PET-OMat-S (machine-learned potential) gives In2B2P3Sb (Amm2) (remark: doubtful: it relaxed to a cell whose proportions differ from the given one's by over 8%) a cell volume per atom of 19.9 Å^3/atom.